Calculated properties

Ru(acac)3(ads) → Ru(CH3C(O)CHC(CH2)O)(acac)2(ads) + H(ads) on CO-precovered Ru(0001) (5.7 CO/nm²), 1.59 nm² cell, acac: acetylacetonate | rev-vdW-DF2 (remark: this method missed its lab check on clean surfaces' barriers) | E_a from the adsorbed reactant 0.26 eV | TS energy shift, covered minus clean surface, gas-referenced 0.27 eV
surface reaction BH3_ads → BH2_ads + H_ads on Mo(321) with 10.8 × 10¹⁴ cm⁻² of preadsorbed F, 1.11 nm² cell | optB88-vdW//rev-vdW-DF2 (remark: the same calculation in rev-vdW-DF2 missed its lab check on clean surfaces' barriers; the layer rearranges into a higher form than its reference, and a lower one may exist) | E_a from the adsorbed reactant 0.32 eV
the reaction IrF6* → IrF5* + F* on Ir(211) precovered with 11.0 F per nm², 1.09 nm² cell | RPBE//rev-vdW-DF2 (remark: the layer rearranges into a higher form than its reference, and a lower one may exist; the barrier may be too high, as the path starts above the reactants' lowest state; a lower path, on which other bonds change too, may exist; the reactant is unbound in this method, so this means little) | E_a from the adsorbed reactant 0.90 eV